Computed values

monoclinic PbGe2Br6 (space group C2/m) by HISS (remark: doubtful) → harmonic average of the effective mass of holes over crystal directions 1.030 mₑ
monoclinic Al2B4SbPAs4 (space group Cm) by SCAN+rVV10 → harmonic average of the effective mass of holes over crystal directions 0.252 mₑ
monoclinic ZnCdGe2O6 (space group C2/c) by BEEF-vdW (remark: doubtful) → harmonic average of the effective mass of holes over crystal directions 2.970 mₑ
monoclinic BiLaKCsSe4 (space group P2/m) by r2SCAN (remark: doubtful) → harmonic average of the effective mass of holes over crystal directions 0.790 mₑ
orthorhombic HfCs2Br2Cl3I (space group Fmm2) by LDA → harmonic average of the effective mass of holes over crystal directions 0.808 mₑ
orthorhombic K2SiAsP (space group Ima2) by revTPSS → harmonic average of the effective mass of holes over crystal directions 0.925 mₑ
monoclinic Mo2SSeTe2 (space group Cm), 2D sheet, 2 monolayers by rVV10 → harmonic average of the effective mass of holes over crystal directions 2.174 mₑ
cubic SnMg4GeO8 (space group F-43m) by PBEsol → harmonic average of the effective mass of holes over crystal directions 0.822 mₑ, shear modulus (VRH average) 79.14 GPa, E_VRH 203.4 GPa, highest zone-center phonon frequency of the computed cell 749.3 1/cm, mixing enthalpy with respect to Fd-3m Mg2GeO4 and Fd-3m Mg2SnO4 11.91 meV/atom, ν_VRH 0.285
orthorhombic PbCaGeO4 (space group Fdd2) by optB86b-vdW → harmonic average of the effective mass of holes over crystal directions 1.465 mₑ
Na3Sr3AsSb2 (space group P-62m) by r2SCAN → harmonic average of the effective mass of holes over crystal directions 0.290 mₑ
rhombohedral PtSnTiS6 (space group R3), 2D sheet, 3 monolayers by HSEsol → harmonic average of the effective mass of holes over crystal directions 0.519 mₑ
tetragonal RbClF (space group I4/mmm) by vdW-DF-cx (remark: doubtful) → harmonic average of the effective mass of holes over crystal directions 3.613 mₑ